Calculated properties

Calculations on CaF2 in Fm-3m (+3% uniaxial strain along [001]) with PBE+D2 yield a theoretical band gap of 7.2 eV. Measurements on unstrained CaF2 (Fm-3m) find a band gap of 12.2 eV.